compound	symmetry	system	functional	principal ¹³C hyperfine value (smallest in size) [MHz]	principal ¹³C hyperfine value (middle in size) [MHz]	principal ¹³C hyperfine value (largest in size) [MHz]	core-polarization part of the isotropic ¹³C hyperfine coupling [MHz]
4H-SiC	P63mc	Ge on Si's site next to vanadium (V, which isn't a vacancy) on Si's site, 4H polytype, charge 0, spin 1/2, on the hexagonal site of Si and the quasi-cubic site of Si, about Cs symmetry, nucleus: C with 2 Si at 1.86 Å, 1 Ge at 1.96 Å and 1 V at 1.98 Å, 1.98 Å from the atom with the most spin	HSE	-19.8	-21.2	-23.5	3.14
diamond (carbon)	-	Co on a lattice site, charge -1, spin 1, about C3v symmetry, nucleus: C with 4 C at 1.54 to 1.56 Å, 2.94 Å from the atom with the most spin, mean of 3 alike	HSE	3.84	4.70	5.85	-0.58